{"compound": "ordered Ge0.5Si0.5O2", "space_group": "Cc", "method": "MACE-MPA-0 (machine-learned potential)", "cell volume per atom [Å³ per atom]": 16.4}
{"compound": "WAg", "space_group": "Pm-3m", "system": "at 2 GPa", "method": "PBE", "cell volume per atom [Å³ per atom]": 16.4}
{"compound": "HfZr2NbS8", "space_group": "Pmm2", "method": "PBE", "electronic DOS in a window of about ±0.4 eV centered on the Fermi energy [states/eV per atom]": 0.218}
{"compound": "BeSc2P2S", "space_group": "P-6m2", "system": "at 3 GPa", "method": "PBE", "remark": "doubtful: the gap is so narrow that the bands may be inverted", "average electron effective mass [mₑ]": 0.56}
{"compound": "L12 NbZn3", "method": "WC", "electronic DOS in a window of about ±0.2 eV centered on the Fermi energy [states/eV per atom]": 0.341, "average v_F [10⁵ m/s]": 5.574}
{"compound": "Ni4Al3Sn", "space_group": "Im-3m", "method": "PBEsol", "bulk modulus B [GPa]": 167}
{"compound": "ordered Ge0.5Sn0.5Se2", "space_group": "P-3m1", "system": "on the lattice of TaSnSe4", "method": "LDA", "calculated band-gap energy [eV]": 0.00}
{"compound": "SeMoO6", "space_group": "P4/mmm", "system": "at 2.5 GPa", "method": "PBEsol", "cell volume per atom [Å³ per atom]": 12.6}